crystal & symmetry & theory & result & experiment \\
\hline
Ba4Al6O12(O2) & R3m & DFT-r2SCAN & calculated density 3.76 g cm⁻³; cohesive energy 6.05 eV per atom & - \\
KCuZrTeSe2 & Cmcm, No. 63 & DFT-r2SCAN & calculated density 4.90 g cm⁻³; formation energy ΔE_cp relative to the most competing phases 13 meV per atom; cohesive energy 4.15 eV per atom & - \\
Au2Zr5N4 & R-3m, No. 166 & DFT-r2SCAN & calculated density 9.58 g cm⁻³; formation energy ΔE_cp relative to the most competing phases 108 meV per atom; cohesive energy 6.44 eV per atom; DOS(E_F) 0.36 per eV per atom & - \\
MgGeTa2Mo2O12 & Cmmm, No. 65 & r2SCAN+rVV10 & calculated density 7.14 g cm⁻³; formation energy ΔE_cp relative to the most competing phases 71 meV per atom; cohesive energy 6.37 eV per atom & - \\
Zr3SbO8 & P1 & DFT-r2SCAN & calculated density 5.94 g cm⁻³; formation energy ΔE_cp relative to the most competing phases 59 meV per atom; cohesive energy 6.65 eV per atom & - \\
ordered W0.5Mo0.5O3 & P2_1/c, No. 14 & r2SCAN+U & calculated density 5.87 g cm⁻³; formation energy ΔE_cp relative to the most competing phases 3 meV per atom & - \\
Li11Ti24N36 & Cmmm, No. 65 & DFT-r2SCAN & calculated density 4.30 g cm⁻³; formation energy ΔE_cp relative to the most competing phases 31 meV per atom; cohesive energy 5.84 eV per atom; DOS(E_F) 0.10 per eV per atom & - \\
Mg3Sc2GeS4 & C2/m, No. 12 & DFT-r2SCAN & calculated density 3.23 g cm⁻³; formation energy ΔE_cp relative to the most competing phases 76 meV per atom; cohesive energy 4.44 eV per atom & - \\
Na2LiTlP2O7 & C222_1, No. 20 & r2SCAN+rVV10 & calculated density 4.28 g cm⁻³; formation energy ΔE_cp relative to the most competing phases 20 meV per atom; cohesive energy 4.86 eV per atom & - \\
TiTa2W5Hg & P4/nmm & DFT-r2SCAN & calculated density 16.72 g cm⁻³; formation energy ΔE_cp relative to the most competing phases 29 meV per atom; cohesive energy 6.85 eV per atom; DOS(E_F) 0.46 per eV per atom & - \\
Li2FeCr3O8 & C2/m & DFT-r2SCAN & calculated density 4.26 g cm⁻³; formation energy ΔE_cp relative to the most competing phases 51 meV per atom; cohesive energy 5.09 eV per atom; DOS(E_F) 0.29 per eV per atom & - \\
stannite-type Cu2ZnSiTe4 & - & DFT-r2SCAN & calculated density 5.71 g cm⁻³; formation energy ΔE_cp relative to the most competing phases 9 meV per atom; cohesive energy 3.11 eV per atom & density 5.77 g/cm³ (stannite, 300 K, X-ray) \\
IrPd4In5 & Cmmm, No. 65 & DFT-r2SCAN & calculated density 11.45 g cm⁻³; cohesive energy 4.03 eV per atom; DOS(E_F) 0.35 per eV per atom & - \\
BaHfSe3 & Pnma, No. 62 & DFT-r2SCAN & calculated density 6.33 g cm⁻³; formation energy ΔE_cp relative to the most competing phases 28 meV per atom; cohesive energy 5.10 eV per atom & - \\
Nb4O9(O2) & C2 & DFT-r2SCAN & calculated density 5.18 g cm⁻³; formation energy ΔE_cp relative to the most competing phases 122 meV per atom; cohesive energy 6.38 eV per atom & - \\
Ti2TaC2Sb2 & R-3m, No. 166 & DFT-r2SCAN & calculated density 7.62 g cm⁻³; formation energy ΔE_cp relative to the most competing phases 4 meV per atom; cohesive energy 6.07 eV per atom; DOS(E_F) 0.49 per eV per atom & - \\
BeSiAs2 & P-4m2, No. 115 & DFT-r2SCAN & calculated density 4.10 g cm⁻³; formation energy ΔE_cp relative to the most competing phases 9 meV per atom; cohesive energy 3.83 eV per atom & - \\
KS9 & P2_1, No. 4 & r2SCAN+rVV10 & calculated density 1.95 g cm⁻³; formation energy ΔE_cp relative to the most competing phases 33 meV per atom; cohesive energy 3.08 eV per atom & - \\
HfTaP2 & Pmmn & DFT-r2SCAN & calculated density 10.62 g cm⁻³; formation energy ΔE_cp relative to the most competing phases 214 meV per atom; cohesive energy 6.29 eV per atom; DOS(E_F) 0.40 per eV per atom & - \\
Sc7GeS5 & Cmcm & r2SCAN+rVV10 & calculated density 3.80 g cm⁻³; formation energy ΔE_cp relative to the most competing phases 15 meV per atom; cohesive energy 5.61 eV per atom; DOS(E_F) 0.59 per eV per atom & - \\
CuAl3PN5 & I-42m, No. 121 & r2SCAN+rVV10 & calculated density 4.08 g cm⁻³; formation energy ΔE_cp relative to the most competing phases 15 meV per atom; cohesive energy 5.45 eV per atom & - \\
Zr3Ni & Cmcm, No. 63 & revTPSS & calculated density 7.11 g cm⁻³; DOS(E_F) 1.13 per eV per atom & - \\
Ti6Ga2O & Fm-3m, No. 225 & DFT-r2SCAN & calculated density 5.55 g cm⁻³; formation energy ΔE_cp relative to the most competing phases 27 meV per atom; cohesive energy 5.02 eV per atom & - \\
MnFeAs2 & C2/m, No. 12 & DFT-r2SCAN & calculated density 6.69 g cm⁻³; formation energy ΔE_cp relative to the most competing phases 46 meV per atom; cohesive energy 3.64 eV per atom; DOS(E_F) 0.62 per eV per atom & - \\
Ba2Ca13Ti15Tc2O48 & P1, No. 1 & DFT-r2SCAN & calculated density 4.49 g cm⁻³; formation energy ΔE_cp relative to the most competing phases 57 meV per atom; cohesive energy 6.40 eV per atom & - \\
NiAs-type IrTe & - & DFT-r2SCAN & calculated density 13.10 g cm⁻³; cohesive energy 4.62 eV per atom; DOS(E_F) 0.478 per eV per atom & - \\
MnHf2N4 & Fd-3m, No. 227 & DFT-r2SCAN & calculated density 9.10 g cm⁻³; formation energy ΔE_cp relative to the most competing phases 320 meV per atom; cohesive energy 6.11 eV per atom; DOS(E_F) 0.32 per eV per atom & - \\
AgMnTeO6 & P-31c & DFT-r2SCAN & calculated density 6.08 g cm⁻³; formation energy ΔE_cp relative to the most competing phases 6 meV per atom; cohesive energy 3.98 eV per atom; DOS(E_F) 0.29 per eV per atom & - \\
ordered Zr0.8Ti0.2C & R-3m, No. 166 & DFT-r2SCAN & calculated density 6.28 g cm⁻³; formation energy ΔE_cp relative to the most competing phases 40 meV per atom; cohesive energy 7.51 eV per atom; DOS(E_F) 0.14 per eV per atom & - \\
Sr3Cd3Si4O14 & P1, No. 1 & DFT-r2SCAN & calculated density 4.44 g cm⁻³; cohesive energy 5.52 eV per atom & - \\
Ni4Zn3Ge & Im-3m, No. 229 & DFT-r2SCAN & calculated density 8.94 g cm⁻³; formation energy ΔE_cp relative to the most competing phases 19 meV per atom; cohesive energy 3.60 eV per atom; DOS(E_F) 0.50 per eV per atom & - \\
K2PdTl2 & Cmce, No. 64 & optB86b-vdW & calculated density 5.99 g cm⁻³; formation energy ΔE_cp relative to the most competing phases 44 meV per atom; DOS(E_F) 0.40 per eV per atom & - \\